First-principles data

pristine β-Si3N4(0001), C atom (bonded to 2 H, C and Al; one of 2 alike) of intact adsorbed AlEt3, at a coverage of 0.67/nm² by r2SCAN+rVV10 (remark: the surface is metastable, as it has a lower form; at best metastable, as a reacted form is lower) -> shortest bond length C-H 1.09 Å, longest bond length C-H 1.10 Å, bond length C-C 1.53 Å, bond length C-Al 1.95 Å, height above the adsorbate-free surface's top heavy atom 2.3 Å
amorphous Al2O3 with 7.2 OH groups/nm², C atom (bonded to 2 H, O and C; one of 4 alike) of intact adsorbed Si(OEt)4, at a coverage of 0.45/nm² by r2SCAN+rVV10 (remark: one small patch, and a learned potential made the glass; the surface is metastable, as it has a lower form) -> shortest bond length C-H 1.08 Å, longest bond length C-H 1.09 Å, bond length C-O 1.48 Å, bond length C-C 1.51 Å, height above the adsorbate-free surface's top heavy atom 1.0 Å
fluorinated monoclinic HfO2(-111), with 18.3 F per nm², C atom (bonded to 3 H and N; C-N 1.49 Å) of intact adsorbed Ta(NMe2)5, coverage 0.76 per nm² by r2SCAN+rVV10 (remark: the surface is metastable, as it has a lower form; a bond of the surface opens) -> shortest bond length C-H 1.09 Å, longest bond length C-H 1.10 Å, height above the adsorbate-free surface's top heavy atom 1.8 Å
hydroxylated ZnO(10-10) surface of wurtzite with 3.0 terminal OH, 3.0 bridging OH and 3.0 H2O molecules per nm², C atom (in C8H24N4Ta; bonded to 3 H and N; one of 8 alike) of the adsorbed product of the step O-H* + Ta(NMe2)5 → O-Ta(NMe2)4* + HNMe2, at a coverage of 0.75/nm² by r2SCAN+rVV10 (remark: the product may have lower forms) -> shortest bond length C-H 1.09 Å, longest bond length C-H 1.10 Å, bond length C-N 1.45 Å, height above the adsorbate-free surface's top heavy atom 1.8 Å
bare cubic TaN(100), distorted, C atom (bonded to 3 H and C; one of 2 alike) of intact adsorbed acetone, coverage 0.65 per nm² by r2SCAN+rVV10 (remark: the thin slab distorts; the surface is metastable, as it has a lower form) -> shortest bond length C-H 1.09 Å, longest bond length C-H 1.10 Å, bond length C-C 1.52 Å, height above the adsorbate-free surface's top heavy atom 2.5 Å
bare (110) surface of rutile SnO2, C atom (in C3H9Si; bonded to 3 H and Si; C-Si 1.88 Å) of reacted SiMe3Cl (split into C3H9Si (on O) and Cl (on Sn)), at a coverage of 0.78/nm² by r2SCAN+rVV10 (remark: other products may be lower) -> shortest bond length C-H 1.09 Å, longest bond length C-H 1.10 Å, height above the adsorbate-free surface's top heavy atom 1.6 Å
bare Pt(111), C atom (bonded to 3 H and N; one of 6 alike) of intact adsorbed HfCp(NMe2)3, coverage 0.94 per nm² by r2SCAN+rVV10 -> shortest bond length C-H 1.09 Å, longest bond length C-H 1.11 Å, bond length C-N 1.47 Å, height above the adsorbate-free surface's top heavy atom 2.8 Å
clean W(110), C atom (bonded to 3 H and Al, and to W of the surface; one of 3 alike) of intact adsorbed AlMe3, at a coverage of 0.88/nm² by r2SCAN+rVV10 (remark: at best metastable, as a reacted form is lower) -> shortest bond length C-H 1.09 Å, longest bond length C-H 1.12 Å, bond length C-Al 2.00 Å, bond length C-W (to the surface) 2.64 Å, height above the adsorbate-free surface's top heavy atom 2.7 Å
bare Si0.5Ge0.5(100), with buckled dimers (p(2×2)), C atom (bonded to 3 H and N; one of 4 alike) of intact adsorbed SiMe2(NMe2)2, coverage 0.82 per nm² by r2SCAN+rVV10 (remark: one random arrangement of the alloy; at best metastable, as a reacted form is lower) -> shortest bond length C-H 1.09 Å, longest bond length C-H 1.10 Å, bond length C-N 1.45 Å, height above the adsorbate-free surface's top heavy atom 5.1 Å
diamond(111), with one H on each top C atom, C atom (in C2H5Zn; bonded to 2 H, C and Zn) of the adsorbed product of the step C-H* + ZnEt2 → C-ZnEt* + C2H6, at a coverage of 1.14/nm² by r2SCAN+rVV10 (remark: the product may have lower forms) -> shortest bond length C-H 1.09 Å, longest bond length C-H 1.10 Å, bond length C-C 1.53 Å, bond length C-Zn 1.94 Å, height above the adsorbate-free surface's top heavy atom 3.9 Å
Si(100)-(2×1), with one OH and one H on each dimer, and every OH on the same side of the row, C atom (in a molecule with no bond to the surface; bonded to 2 H and 2 C) of intact adsorbed EtCOOH, coverage 0.85 per nm² by r2SCAN+rVV10 (remark: the surface is metastable, as it has a lower form; at best metastable, as a reacted form is lower) -> shortest bond length C-H 1.09 Å, longest bond length C-H 1.10 Å, shortest bond length C-C 1.50 Å, longest bond length C-C 1.52 Å, height above the adsorbate-free surface's top heavy atom 2.3 Å
α-cristobalite SiO2(101) surface with 4.9 F atoms per nm², C atom (bonded to 3 H and N; one of 8 alike) of intact adsorbed Zr(NMe2)4, at a coverage of 0.61/nm² by r2SCAN+rVV10 (remark: at best metastable, as a reacted form is lower) -> shortest bond length C-H 1.09 Å, longest bond length C-H 1.10 Å, bond length C-N 1.45 Å, height above the adsorbate-free surface's top heavy atom 2.5 Å
hydroxyl-covered monoclinic ZrO2(-111) with a bridging OH density of 4.5 × 10¹⁴ cm⁻², C atom (in C7H11NZr; bonded to 3 H and N; one of 2 alike) of the adsorbed product of the step O-H* + O-Zr(C5H5)(NMe2)2* → (O)2Zr(C5H5)(NMe2)* + HNMe2 (earlier: ZrCp(NMe2)3 binds at O-H and loses NMe2 as HNMe2), at a coverage of 0.75/nm² by r2SCAN+rVV10 (remark: the product may have lower forms) -> shortest bond length C-H 1.09 Å, longest bond length C-H 1.10 Å, bond length C-N 1.47 Å, height above the adsorbate-free surface's top heavy atom 1.7 Å
bare (100) face of MgO, C atom (bonded to 2 H, N and C; one of 4 alike) of intact adsorbed Hf(NEtMe)4, at a coverage of 0.71/nm² by r2SCAN+rVV10 -> shortest bond length C-H 1.09 Å, longest bond length C-H 1.10 Å, bond length C-N 1.47 Å, bond length C-C 1.53 Å, height above the adsorbate-free surface's top heavy atom 3.4 Å
bare AlN(10-10), C atom (in C9H17HfN2; bonded to 3 H and N; 2.5 Å above the adsorbate-free surface's top heavy atom; one of 2 alike) of reacted HfCp(NMe2)3 (split into C9H17HfN2 (on Al and N) and C2H6N (on Al)), coverage 0.59 per nm² by r2SCAN+rVV10 (remark: other products may be lower) -> shortest bond length C-H 1.08 Å, longest bond length C-H 1.10 Å, bond length C-N 1.48 Å
pristine anatase TiO2(101), C atom (bonded to 3 H and C; one of 3 alike) of intact adsorbed AlEt3, at a coverage of 0.86/nm² by r2SCAN+rVV10 (remark: at best metastable, as a reacted form is lower) -> shortest bond length C-H 1.09 Å, longest bond length C-H 1.10 Å, bond length C-C 1.54 Å, height above the adsorbate-free surface's top heavy atom 2.1 Å